Simulation summary

Hf4MoWPb2 [P4/mmm], (100)-plane biaxial strain: +1%
functional: WC
density of states within about 0.2 eV of the Fermi level: 0.521 states/eV per atom